Computed values

We ran DFT-PBEsol on NpAs(001) in Fm-3m (14.3 Å thick film) and found that its magnetization M is 1.91 μ_B/atom.